DFT results

HISS predicts that the (100) tetragonal Al$_{2}$Pt$_{5}$Y surface [I4/mmm] (10.2 Å slab) has a work function of 4.61 eV.

vdW-DF2 predicts that the (11$\bar{2}$0) rhombohedral HfScP$_{2}$ surface [R$\bar{3}$m] (12.9 Å slab) has a work function of 3.87 eV.

r²SCAN+D4 gives the (100) facet of monoclinic AlAsO$_{4}$ (aluminum orthoarsenate) [P2$_{1}$] (8.9 Å slab) (remark: doubtful: a missing or small moment may come from starting with too little spin, or none) a work function of 7.46 eV.

TASK predicts that the (001) orthorhombic Cu$_{5}$Pd$_{4}$ surface [Immm] (10.6 Å slab) has a work function of 4.44 eV.